According to HSE06@PBE, lithium tantalum niobium oxide (Li$_{2}$TaNbO$_{6}$) [Pmm2, No. 25] has a computed minimum direct band gap of 4.467 eV. At the r²SCAN level, magnesium lanthanum lutetium oxide (MgLaLuO$_{4}$) [I4mm, No. 107] shows a computed minimum direct band gap of 3.466 eV. At the PBE0@PBE level, ordered Hf$_{0.5}$Zr$_{0.5}$Se$_{2}$ [P$\bar{3}$m1, No. 164] (+2.4% shear, axes [1$\bar{1}$00] and [11$\bar{2}$0]) shows a computed minimum direct band gap of 2.545 eV. According to GW (G0W0 from PBE), Ge$_{2}$As$_{2}$Te$_{5}$ [P$\bar{3}$m1, No. 164] (uniaxial [11$\bar{2}$0] strain of +3%) has a computed minimum direct band gap of 0.361 eV.